Computed values

hexagonal ScCuSi(10-10) surface (P-62m), slab thickness = 5.5 Å / r2SCAN / calculated band-gap energy 0.00 eV